low-density a-InGaZnO4 (ρ = 5.24 g/cm³), O atom (bonded to 3 In at 2.04 to 2.11 Å), melt-quench model no. 4, without defects
functional: r²SCAN with semicore states
remark: such values missed their lab check; a learned potential made the glass
electric quadrupole coupling constant C_Q of the O-17 nucleus: 5.07 MHz

amorphous In-Zn oxide (In:Zn = 1:3), O atom (neighbours Zn at 1.84 Å (which has 4 O), Zn at 1.84 Å (4 O), In at 2.11 Å (4 O); H at 2.26 Å; 2.26 Å from the defect) at an O vacancy holding one H (charge -1; as H on metal; the missing O was bonded to 1 In and 3 Zn; nearest metals In at 1.4 Å, Zn at 1.8 Å, Zn at 2.1 Å, Zn at 2.7 Å and Zn at 3.3 Å)
functional: LAK on r²SCAN geometries
remark: such values missed their lab check; a learned potential made the glass; it may ionize in a larger cell; metals trap two of the electrons, and in HSE06 such forms are almost never as stable as charge +1
electric quadrupole coupling constant C_Q of the O-17 nucleus: 5.60 MHz
asymmetry η_Q of the quadrupole coupling tensor: 0.23